| Formula | Space group | System | Method | Remark | Result |
|---|---|---|---|---|---|
| the reaction SiH3Cl* → SiH3* + Cl* on Co/Si-terminated CoSi(100) precovered with 3.4 CO per nm² | - | 1.17 nm² cell | rev-vdW-DF2 | the barrier may be too high, as the path starts above the reactants' lowest state | silicon-chlorine distance in the activated complex (bond being broken) 2.63 Å; transition-state imaginary-mode wavenumber with immobile slab atoms, sign dropped 78 cm-1; net Bader charge of the adsorbate at the transition state -0.30 e; ZPE correction to the forward barrier -0.02 eV |
| gaseous Zn2(C17H32N3)2(Et)2 (C17H32N3 has SMILES CCN(CC)C(=NC1CCCCC1)[N-]C1CCCCC1) | - | from the crystal with space group P-1 | rev-vdW-DF2 | - | electric dipole moment 4.36 D; smallest harmonic vibrational wavenumber ν̃_min 16 cm-1; ⟨Zn–N⟩ 2.004 Å; ⟨Zn–C⟩ 1.979 Å |
| first intermediate in the aqueous cleavage of the Si-N bond of Si(OSiH3)2(NH2)-NHSiH3 (a cluster model of silicon oxynitride) by H3PO4 with H3O⁺ | - | 3 further explicit waters, etchant at 1 mol/L, its parts already together, associative path; at this point: adduct | B3LYP-D4/C-PCM | - | length of the Si–N bond to the leaving group 1.749 Å |
| amorphous SiO2 with 4.1 OH per nm² | - | etch step (*O)2SiF2 + Cl2(g) → (*O)SiClF2 + *OCl (Cl2 breaking the Si-O back bond; once the site has reacted with 1 HF), at the Si that starts bonded to F at 1.57, F at 1.58, O at 1.60 and O at 1.61 Å, whose 1.60 Å bond breaks, 1.45 nm² cell | r2SCAN+rVV10 | this method missed its lab check on barriers; a higher saddle may lie on the way; a lower path may exist; a spin crossing wasn't calculated; one patch of a glass that a learned potential made; one site of one small amorphous model; the surface is metastable, as it has a lower form | activation barrier relative to the adsorbed reactants 3.13 eV; barrier height relative to the separated reactants 2.66 eV; reverse activation energy 1.54 eV; overall activation barrier ΔE‡ (largest uphill difference between any state and a subsequent one) 3.13 eV |
| Co_Al substitutional defect at the Σ3 (112)[1-10] symmetric tilt GB in Al₃Sc (L1_2) | - | substituting for Al 0.9 Å from the boundary plane, one solute atom per 1.64 nm² | DFT-r2SCAN | not checked against measurements | segregation energy from substitutional solution in the Al₃Sc bulk (negative when the solute is bound) 0.17 eV |
| GeSe in non-crystalline form | - | one H2O molecule, at one cell's bottleneck, centred 2.07 Å from the nearest atom of the undisturbed glass, closest contact H to Se 2.00 Å | r2SCAN on r2SCAN+rVV10 geometries | not checked against measurements; a learned potential made the glass; bonds of the glass change; what the saddle joins is unconfirmed; the barrier is only a lower bound for its path; a lower path may be missing | Ea for permeation (highest transition state on the easiest route through the glass vs. the free gas) 1.15 eV; migration barrier from the lowest-energy site to the highest saddle point on the most favorable path through the glass 1.43 eV |
| NH₂ adsorbed on a diamond (111) slab with each outermost C capped by one H | - | coverage 1.14 per nm², intact | RPBE-D3//r2SCAN+rVV10 | not checked against measurements; at best metastable, as a reacted form is lower in r2SCAN+rVV10 | Ead (negative values indicate attraction to the surface) -0.21 eV |
| the reaction SiF3CH3* → SiF2CH3* + F* on Si-terminated Mo5Si3(110) | - | - | rev-vdW-DF2 | not checked against measurements | reaction energy with each species adsorbed separately -0.16 eV |
| gaseous Mo(CO)3(NH3) | - | name: amminetricarbonylmolybdenum | G0W0@ωB97X-D3(BJ)//ωB97X-D3(BJ) | not checked against measurements | ionisation energy of occupied level 7, counted from the highest, degenerate levels grouped 14.4 eV; ionisation energy of occupied level 8, counted from the highest, degenerate levels grouped 14.8 eV; ionisation energy of occupied level 9, counted from the highest, degenerate levels grouped 17.2 eV; ionisation energy of occupied level 10, counted from the highest, degenerate levels grouped 17.7 eV; ionisation energy of occupied level 11, counted from the highest, degenerate levels grouped 18.7 eV; ionisation energy of occupied level 12, counted from the highest, degenerate levels grouped 29.8 eV |
| antiferrodistortive TiSrO₃ | - | substitutional Pt on the Ti site, charge -1, spin 1/2, about C1 symmetry, nucleus: Ti with 6 O at 1.79 to 2.03 Å, 3.93 Å from the atom with the most spin | r2SCAN on HSE06 geometries | hardly checked against measurements for such a metal; some of the distortion may be the host's own; in a test radical the isotropic part was over 25% off the all-electron value | A_iso(⁴⁷Ti) -10.3 MHz; ⁴⁷Ti anisotropic hyperfine coupling b (A∥ = a + 2b) -1.90 MHz |
| second activated complex formed when an aqueous HF₂⁻ ion cleaves the aluminum–nitrogen bond of the AlN model compound AlF₂(H₂O)-NHAl(OH)₂(H₂O) | - | 3 further explicit waters, etchant at 1 mol/L, a path on which the metal first binds the new group; at this point: Al-F forms | B3LYP-D4/C-PCM | - | length of the Al–N bond to the leaving group 2.002 Å; imaginary frequency magnitude 95 cm-1; length of the forming Al–F bond 2.815 Å; entering group–reaction centre–leaving group angle 90 deg |
| clean (110) surface of molybdenum | - | band of the antisymmetric deformation of CH3 bonded to three Mo (2 modes per cell) at the reacting site before the step Me* + H* → CH4 (earlier: CH4 dissociates at a bond to H), 1.1 nm² cell | r2SCAN+rVV10 | such values missed their lab check in r2SCAN+rVV10 | lower end of the band's harmonic frequency range 1305 cm-1; ω_harm (highest mode of the band) 1340 cm-1 |
| O dangling bond (backed by two Al) with F in place of the O near the interface of amorphous Al2O3 on monolayer MoS2 | - | 1.7 Å into the amorphous Al2O3 from interface 1 | HSE06+D3(BJ) | one site in one model; shallow levels aren't counted | energetically favoured defect charge q throughout the energy gap of single-layer MoS₂ 0.00 e |
| single C atom on suspended single-layer h-BN containing a double vacancy | - | - | r2SCAN+rVV10 | barely checked against measurements | energy of the most stable site referenced to the pristine-sheet adatom -8.25 eV |
| amorphous In-Zn-O with In:Zn = 1:3 | - | O atom (bonded to 3 Zn at 1.90 to 1.94 Å), defect-free, quenched sample 5 | DFT-r2SCAN | such values missed their lab check; a learned potential made the glass | ¹⁷O C_Q 3.50 MHz; EFG tensor asymmetry 0.40 |
| amorphous HfO2 with 6.7 F per nm² | - | surface F atom (bonded to Hf, and to Hf of the adsorbate; 1.9 Å below the adsorbate-free surface's top heavy atom) beside intact adsorbed HfCp(NMe2)3, coverage 0.84 per nm² | PBEsol ΔSCF on r2SCAN+rVV10 geometries | its lab check passed, but had no case like this; one small patch, and a learned potential made the glass; the surface is metastable, as it has a lower form | binding energy Eb of the fluorine 1s level with respect to the vacuum level of the surface without adsorbates (calibrated to one measured line) 691.25 eV |
| RhSi | Pnma | Li on Rh's site, rich limits set by the pure elements or spontaneous vacancies, ignoring other compounds | DFT-r2SCAN | not checked against measurements | defect formation energy of dissolved Li, Rh-rich chemical potentials, bulk Li reference 1.68 eV; defect formation energy of dissolved Li, Si-rich chemical potentials, bulk Li reference -0.01 eV |
| amorphous In-Ga-O with In:Ga = 1:5 | - | O atom (bonded to 3 In and 1 Ga; 3.10 Å from the defect) at interstitial H (charge +1; as a hydroxyl; nearest metals Ga at 2.3 Å, In at 2.4 Å, Ga at 2.5 Å, In at 2.7 Å and Ga at 2.8 Å) | DFT-r2SCAN | not checked against measurements; a learned potential made the glass; without the cell's charged background, about 0.2 eV higher per unit of positive charge; with the core hole its sign may differ | initial-state O 1s core-level shift (CLS) from the mean O binding energy in the defect-free film 1.02 eV; initial-state ΔBE(O 1s) vs. the same atom without the defect 0.09 eV |
| Hf₀.₅Zr₀.₅O₂:Ag (Pca2₁, 6.25% cation-site substitution, 4.69% of O sites vacant for charge balance) | - | stress-free, one quasi-random Hf15Zr15Ag2O61 cell, uniform polarization reversal through the tetragonal structure | r2SCAN+rVV10 | not checked against measurements; the path passes a structure below both polar states; the tetragonal structure is distorted | ΔEsw (switching barrier) 17.1 meV per formula unit |
| hexagonal MoP | P-6m2, No. 187 | vanadium diffusion by exchange with a vacancy, on Mo's site, paired with a vacancy of Mo | RPBE on r2SCAN geometries | not checked against measurements; activation energies built on it missed their lab check | migration barrier within the (001) plane 3.81 eV; Em (3D), upper bound 5.07 eV; maximum saddle-point energy of the dopant-moving jumps, with the lowest dopant–vacancy pair as zero 2.91 eV |
| reaction OH* → H* + O* on Ni-terminated δ-Ni2Si(100) (axes b < a < c) precovered with 13.4 Si per nm² | - | 1.05 nm² cell | harmonic transition-state theory on r2SCAN+rVV10//rev-vdW-DF2 | the same calculation in rev-vdW-DF2 missed its lab check on clean surfaces' barriers; the surface itself rearranges; the barrier may be too high, as the path starts above the reactants' lowest state | log10 of the rate constant of the forward reaction in s⁻¹ at 200 °C 1.0; log10 of the rate constant of the forward reaction in s⁻¹ at 300 °C 3.0; log10 of the rate constant of the forward reaction in s⁻¹ at 400 °C 4.4; log10(k_rev/s⁻¹) at 300 °C, per site at unit coverages -4.5 |
| amorphous In-Ga-O with In:Ga = 1:2 | - | O atom (bonded to 2 In and 1 Ga; 1.84 Å from the defect) at interstitial H (charge +1; as a hydroxyl; nearest metals Ga at 2.4 Å, In at 2.6 Å, In at 2.7 Å, In at 2.9 Å and Ga at 3.1 Å) | DFT-r2SCAN | such values missed their lab check; a learned potential made the glass | ¹⁷O C_Q 4.83 MHz; EFG tensor asymmetry 0.34 |
| 3C-SiC | F-43m | Cr on Si's site, 3C polytype, charge 0, spin 1, about Td symmetry, nucleus: Cr with 4 C at 1.95 Å, part of the defect and with the most spin | PBEsol on HSE06 geometries | - | spin density integrated over the atom's Voronoi cell 1.945 electrons |
| reaction AlH2(dmap)* → AlH(dmap)* + H* on Al/Cu-terminated η2-CuAl(001) (axes b < c < a) | - | dmap: 1-dimethylamino-2-propoxide | r2SCAN+rVV10//rev-vdW-DF2 | the same calculation in rev-vdW-DF2 missed its lab check | ETS − EIS, with the adsorbed reactant as initial state 0.88 eV; apparent activation energy relative to the gas-phase reactant -2.14 eV |
| P42/nmc tetragonal HfO₂ containing 6.25% calcium and 12.5% niobium on the metal sites | - | stress-free, one quasi-random Hf26Nb4Ca2O64 cell | r2SCAN+rVV10 | the tetragonal cell is distorted, and is tetragonal only on average | cell volume per cation 33.74 Å^3 |
| am-Ga₂O₃ | - | Ga atom (bonded to 5 O; 3.64 Å from the defect) at interstitial H (charge -1; as a hydroxyl; nearest metals Ga at 2.4 Å, Ga at 2.6 Å, Ga at 3.0 Å, Ga at 3.4 Å and Ga at 3.4 Å) | LAK on r2SCAN geometries | such values missed their lab check; a learned potential made the glass; metals trap two of the electrons; includes a lasting rearrangement of the glass | ⁷¹Ga quadrupole coupling constant (C_Q) -9.7 MHz |
| aqueous OH⁻ attack on the Si-H bond of SiH₂(SiH₃)-H, a cluster model of silicon, in the presence of N(CH₃)₄⁺ | - | 3 further explicit waters, etchant at 1 mol/L, its parts already together, associative path | r2SCAN-D4/SMD//B3LYP-D4 | this method missed its lab check; the change with temperature is unreliable | log10 of the pseudo-first-order Eyring rate constant per bond in s⁻¹ at 80 °C and 1 mol/L preassociated etchant 3.5 |
| interstitial H atom in the vicinity of the a-HfO₂/a-SiO₂ interface | - | 4.0 Å into the amorphous HfO2 from interface 1, bonded to 1 O at charge +2, bonded to 3 Hf at charge -1 | HISS | one site in one model; its depth differs with its charge; the same calculation in HSE06 missed its lab check | trap energy ET − EV for the +1/-1 transition, with respect to the a-HfO₂ valence band 4.60 eV |
| SiH3SiH2 adsorbed on Ir(111) precovered with 7.8 Cl per nm² | - | 1.03 nm² cell | rev-vdW-DF2 | a bond is so stretched that an adsorbate may be little more than its pieces; the search may have missed a lower arrangement of the layer | q_Bader(ads) 2.19 e; adsorption-induced work function change -0.34 eV; harmonic ν_max of the adsorbate 2203 cm-1 |
| wurtzite BeO | - | pair made of a Be monovacancy and substitutional Li on the Be site, in its lowest form at each charge | DFT-r2SCAN | the pair may not be bound; not checked against measurements | transition level ε(-/2-) measured from the VBM 1.79 eV; pressure derivative of the (-1/-2) level position above the valence-band maximum 10 meV/GPa; ∂(E_CBM − ε(-1/-2))/∂P 39 meV/GPa |
| cyclo[CCHCH₂CHCCHCH₂CH]* + O* → cyclo[CCCH₂CHCCHCH₂CH]* + OH* on Pt(111) | - | - | rev-vdW-DF2 | this method missed its lab check | activation energy relative to the separately adsorbed reactants 1.49 eV |
| wurtzite AlN | - | pair made of an Al monovacancy and substitutional Y on the Al site, charge 0, spin 3/2, about Cs symmetry, nucleus: Al with 4 N at 1.87 to 1.89 Å, 1.89 Å from the atom with the most spin, mean of 2 alike | r2SCAN on HSE06 geometries | - | ²⁷Al quadrupolar coupling constant 3.74 MHz; spin density integrated over the atom's Voronoi cell 0.001 electrons |